Simulation summary

Formula; Space group; Method; Remark; Piezoelectric stress coefficient (e15) [C/m²]; Piezoelectric stress coefficient (e24) [C/m²]; Piezoelectric stress coefficient (e31) [C/m²]; Piezoelectric stress coefficient (e32) [C/m²]; Piezoelectric stress coefficient (e33) [C/m²]
Cs2Te3; Cmc2_1; r2SCAN+rVV10 and r2SCAN; signs depend on the cell's orientation; 0.35; -0.03; 0.37; 0.14; 0.34